Calculated properties

m-zirconia, lithium at the zirconium position (Li_Zr), charge -2, spin 1/2, about C1 symmetry, nucleus: Zr with 7 O at 2.05 to 2.27 Å, 4.77 Å from the atom with the most spin by r2SCAN on HSE06 geometries (remark: this charge is never the stable one) -> quadrupole coupling eQVzz/h of ⁹¹Zr -25.4 MHz, net spin on the atom (in its Voronoi cell) 0.001 electrons
HfZrO4 (Pc), W on Hf's site next to a vacancy of O, polar orthorhombic phase, Hf and Zr in alternate (001) planes, charge -1, spin 1/2, on the O site with 1 Hf and 2 Zr at a mean 2.11 Å, about C1 symmetry, nucleus: Zr with 6 O at 2.15 to 2.40 Å and 1 W at 2.81 Å, 2.81 Å from the atom with the most spin by DD-PBE0 on HSE06 geometries (remark: not checked against measurements; this charge is never the stable one; the ground state is unsure) -> quadrupole coupling eQVzz/h of ⁹¹Zr -47.9 MHz